Simulation summary

We ran r2SCAN on HfZrSn4 (Amm2, no. 38) and found that its B_0 is 91 GPa.